| Formula | Case | Theory | Remark | Result |
|---|---|---|---|---|
| H-covered Si(001)-2×1, with one Sb atom as the first atom's partner in its dimer | reaction H* + H* → H2(g) (recombinative desorption) at neighbouring atoms of two dimers in one row (Si-H and Si-H), no H on Sb, 2.36 nm² cell | transition-state theory on ωB97M-V//r²SCAN+rVV10 | r2SCAN+rVV10 missed its lab check on barriers | base-10 logarithm of the barrier-crossing rate constant in s⁻¹ at 400 °C -7.0; base-10 logarithm of the barrier-crossing rate constant in s⁻¹ at 600 °C -2.2; base-10 logarithm of the barrier-crossing rate constant in s⁻¹ at 800 °C 0.9; base-10 logarithm of the barrier-crossing rate constant in s⁻¹ at 1000 °C 3.0 |
| clean Si(001)-2×1 | reaction C2H4(g) → C2H4* (addition to dangling bonds; one C atom bonds to each site) at the two atoms of one dimer (bare Ge and bare Ge), 2.36 nm² cell | transition-state theory on r²SCAN+rVV10 | this method missed its lab check on barriers | log10(k/s⁻¹) from the adsorbed state at 1000 °C 11.1 |
| a-Si$_{3}$N$_{4}$ (NH$_{2}$ areal density = 4.3 nm⁻², NH areal density = 4.3 nm⁻²) | etch step (*N)2SiF2 + HF(g) + H2O(g) → (*N)SiF3 + *NH + H2O(g) (HF breaking the Si-N back bond, with H2O as the proton's relay; once the site has reacted with 1 HF), site: Si, initial bonds: F 1.59 Å, F 1.61 Å, N 1.73 Å, N 1.75 Å, bond broken: 1.73 Å, cell area: 1.16 nm² | transition-state theory on HSE06-D3(BJ)//r²SCAN+rVV10 with a ωB97M-V cluster correction | r2SCAN+rVV10 missed its lab check on barriers; its edge-sharing tetrahedra may be unusually reactive; one patch of a glass that a learned potential made; one site of one small amorphous model; the surface is metastable, as it has a lower form | log10(k/s⁻¹) for barrier crossing from the adsorbed state at 25 °C -11.4; log10(k/s⁻¹) for barrier crossing from the adsorbed state at 250 °C -1.7; log10(k/s⁻¹) for barrier crossing from the adsorbed state at 600 °C 3.5 |
| Si(100)-(2×1), with one F on each dimer atom | etch step (*Ge)SiF3 + *Ge-F → *Ge + *Ge + SiF4(g) (SiF4 leaving, with a neighbour's F; once the site has reacted with 2 F2; Ge in place of three of the site's Si neighbours), 1.18 nm² cell | transition-state theory on rev-vdW-DF2//r²SCAN+rVV10 | r2SCAN+rVV10 missed its lab check on barriers | log10 of the first-order rate constant k (s⁻¹) for crossing the barrier at 25 °C 4.5; log10 of the first-order rate constant k (s⁻¹) for crossing the barrier at 250 °C 8.2; log10 of the first-order rate constant k (s⁻¹) for crossing the barrier at 600 °C 10.1 |
| amorphous SiO$_{2}$ with 4.1 OH groups per square nanometer | reaction O-H* + O-Si(SiCl3)Cl2* → (O)2Si(SiCl3)Cl* + HCl (later ligand exchange; following O-H* + Si2Cl6 → O-Si(SiCl3)Cl2* + HCl; the grafted Si is bonded to one O of the surface; SiCl3 = trichlorosilyl), surface supercell of 1.45 nm² | transition-state theory on ωB97M-V//r²SCAN+rVV10 with a CCSD(T) cluster correction | r2SCAN+rVV10 missed its lab check on barriers; may be largely strain; one patch of a glass that a learned potential made | base-10 logarithm of the barrier-crossing rate constant in s⁻¹ at 100 °C -11.8; base-10 logarithm of the barrier-crossing rate constant in s⁻¹ at 200 °C -6.8; base-10 logarithm of the barrier-crossing rate constant in s⁻¹ at 300 °C -3.6; base-10 logarithm of the barrier-crossing rate constant in s⁻¹ at 400 °C -1.4 |
| Ge(100)-(2×1):H with one H per dimer atom | etch step (*Ge)2GeF2 + HF(g) + H2O(g) → (*Ge)GeF3 + *GeH + H2O(g) (HF breaking the Ge-Ge back bond, with H2O as the proton's relay; once the site has reacted with 1 HF), in-plane cell area of 1.28 nm² | transition-state theory on HSE06-D3(BJ)//r²SCAN+rVV10 with a ωB97M-V cluster correction | r2SCAN+rVV10 missed its lab check on barriers; a lower path may exist | log10(k/s⁻¹) for barrier crossing from the adsorbed state at 25 °C -18.0; log10(k/s⁻¹) for barrier crossing from the adsorbed state at 250 °C -5.4; log10(k/s⁻¹) for barrier crossing from the adsorbed state at 600 °C 1.3 |
| clean germanium (001) surface with a 2×1 reconstruction | reaction Sn (second layer) + Ge (top layer) → Sn (top layer) + Ge (second layer) (direct exchange between the top two layers; the two bonded atoms swap places directly, with no adatom or vacancy to help), surface supercell of 2.56 nm² | transition-state theory on HSE06-D3(BJ)//r²SCAN+rVV10 | not checked against measurements; a bare dimer is flat rather than buckled in some state; a structure isn't fully relaxed; its electronic state is in doubt | base-10 logarithm of the barrier-crossing rate constant in s⁻¹ at 300 °C 0.0; base-10 logarithm of the barrier-crossing rate constant in s⁻¹ at 400 °C 2.0; base-10 logarithm of the barrier-crossing rate constant in s⁻¹ at 500 °C 3.5 |
| clean Si(001)-(2×1) with one subsurface P atom just below the reaction site | reaction PH3(g) → PH2* + H* (dissociative adsorption) at the two atoms of one dimer (bare Si and bare Si), surface supercell of 2.36 nm² | transition-state theory on RPBE//r²SCAN+rVV10 | r2SCAN+rVV10 missed its lab check on barriers; the adsorbed state is at another site | log10(k/s⁻¹) from the adsorbed state at 400 °C 7.4; log10(k/s⁻¹) from the adsorbed state at 600 °C 8.5; log10(k/s⁻¹) from the adsorbed state at 800 °C 9.1; log10(k/s⁻¹) from the adsorbed state at 1000 °C 9.6 |
| AlF$_{3}$/α-AlF$_{3}$(01-12) with one AlF$_{3}$ unit added | ligand transfer F* + AlCl2(CH3) → Cl* + AlFCl(CH3), which hands Cl to the added Al atom (originally bonded to 5 F), cell area 1.92 nm² | transition-state theory on ωB97M-V//r²SCAN+rVV10 | r2SCAN+rVV10 missed its lab check on barriers; a higher saddle may lie on the way; a lower path may exist; the barrier may be largely the molecule's release from another site | log10(k/s⁻¹) from the adsorbed state at 150 °C -20.9; log10(k/s⁻¹) from the adsorbed state at 250 °C -14.3; log10(k/s⁻¹) from the adsorbed state at 350 °C -9.8 |
| hydroxylated (0001) surface of α-Al$_{2}$O$_{3}$ with a bridging OH density of 15.3 nm⁻² | reaction Ru(chd)(CO)3 → Ru(chd)(CO)2* + CO (neutral ligand's displacement; chd = 1,3-cyclohexadiene), surface supercell of 1.37 nm² | transition-state theory on HSE06-D3(BJ)//r²SCAN+rVV10 | not checked against measurements; a higher saddle may lie on the way; a lower path may exist; the saddle may be that of another motion | log10(k/s⁻¹) from the adsorbed state at 100 °C -10.4; log10(k/s⁻¹) from the adsorbed state at 200 °C -5.3; log10(k/s⁻¹) from the adsorbed state at 300 °C -2.0; log10(k/s⁻¹) from the adsorbed state at 400 °C 0.4 |
| H-precovered AlN(0001), reaction site excepted | reaction GaCH3(g) + NH2* → NH(GaH(CH3))* (insertion in a surface bond) at a surface Al atom, H-covered to 0.75 monolayer, next to an H-covered Al, 1.00 nm² periodic surface cell | transition-state theory on HSE06-D3(BJ)//r²SCAN+rVV10 | not checked against measurements; a higher saddle may lie on the way; an electron probably moves on adsorption; the surface has already gained unpaired spins; the surface rearranged as it relaxed | log10(k/s⁻¹) from the adsorbed state at 1100 °C 9.5; log10(k/s⁻¹) from the adsorbed state at 1350 °C 10.1; log10(k/s⁻¹) from the adsorbed state at 1600 °C 10.5 |
| clean InAs(110) | reaction Sb (adatom) + As (top layer) → Sb (top layer) + As (adatom) (an adatom's exchange into the top layer), 1.57 nm² cell | transition-state theory on rev-vdW-DF2//r²SCAN+rVV10 | not checked against measurements; a lower path may exist | base-10 logarithm of the barrier-crossing rate constant in s⁻¹ at 400 °C 6.1; base-10 logarithm of the barrier-crossing rate constant in s⁻¹ at 550 °C 7.2; base-10 logarithm of the barrier-crossing rate constant in s⁻¹ at 700 °C 8.0 |
| 4H-SiC(11-20) covered with H | reaction SiH2(g) + H* → SiH3* (insertion in a surface bond) at a surface Si atom, surface supercell of 1.07 nm² | transition-state theory on RPBE//r²SCAN+rVV10 | not checked against measurements | log10(k/s⁻¹) from the adsorbed state at 1100 °C 12.4 |